Calculated properties

r2SCAN+rVV10 predicts that Pm-3m LaB6(111) on F-43m GaAs(110) has a shortest distance across of 2.10 Å and an interface dipole of -0.733 eV.

r2SCAN+rVV10 predicts that trigonal GeO2(10-11) covered by CuAl2(101) has a shortest distance across of 1.75 Å.

r2SCAN+rVV10 predicts that MgSe2(100) covered by NbIr3(100) has a shortest distance across of 2.48 Å and an interface dipole of -0.382 eV.

r2SCAN+rVV10 predicts that BaTe(100) covered by TaN(11-20) (P-6m2) has a shortest distance across of 2.71 Å and an interface dipole of 1.56 eV.

r2SCAN+rVV10 gives PrOBr(001) covered by CoSi2(110) a shortest distance across of 3.00 Å and an interface dipole of 0.403 eV.

r2SCAN+rVV10 gives TeO3(12-32) covered by NiAl(110) a shortest distance across of 1.77 Å and an interface dipole of -1.61 eV.

r2SCAN+rVV10 gives trigonal La2O3(01-11) covered by Au(100), lattice match 3 a shortest distance across of 2.20 Å and an interface dipole of 1.50 eV.

r2SCAN+rVV10 gives BaMg2Sb2(10-11) covered by TmAu(110) a shortest distance across of 2.68 Å and an interface dipole of 0.653 eV.